1. TaNiB₂ (space group #62), element: Ni: r2SCAN, harmonic min ω_opt(Γ) (r2SCAN, < 0 if imaginary) 112 cm⁻¹, highest Γ-point phonon frequency without LO-TO splitting (r2SCAN) 758 cm⁻¹, lowest r2SCAN phonon frequency at zone-boundary points q = G/2 (negative if imaginary) 72 cm⁻¹, largest-magnitude imaginary frequency in the r2SCAN phonon spectrum (shown as negative, 0 if none) 0 cm⁻¹, maximum phonon frequency (r2SCAN) 776 cm⁻¹, mode-averaged phonon frequency ω_avg from the r2SCAN meta-GGA 400 cm⁻¹
2. Sn₂GeBr₆ (space group #12): r2SCAN+rVV10 calculated band gap 2.13 eV
3. BiTeCl (space group #62): r2SCAN+rVV10 min. optical phonon freq. 18 cm⁻¹, highest Γ-point phonon frequency including LO–TO splitting 206 cm⁻¹
4. braggite (PdPt₃S₄): r2SCAN calculated band gap 0.47 eV
5. CaLa2SbPo2 (space group P-3m1): r2SCAN+rVV10 total magnetic moment per atom 0.00 μB/atom
6. SrCoRuAs₂ (space group #119): r2SCAN ΔH_f -0.67 eV per atom
7. InAlS₃ (space group #36): HSE06 calculated band gap 3.01 eV
8. Cs3Au3Hg (space group P-62m): optB86b-vdW ΔH_f -0.26 eV per atom